{"formula": "Co4GaMnV2", "sg": "I4mm", "xc": "DFT-PBEsol", "remark": "doubtful: it relaxed to a cell whose proportions differ from the given one's by over 8%", "electronic density of states near the Fermi level (within about 0.4 eV) [states/eV per atom]": 0.861, "spin polarization near the Fermi level [%]": 27.33, "largest single-site spin moment (m_max) [μB]": 2.864, "E_mix (ref. Mn3Co4Ga and V3Co4Ga, both I4/mmm) [meV/atom]": -21.00}
{"formula": "GeTe2Y3", "sg": "P-3m1", "case": "neutral Te antisite on the Ge site, 24-atom simulation cell", "xc": "DFT-HSE06", "electronic density of states near the Fermi level (within about 0.4 eV) [states/eV per atom]": 0.348}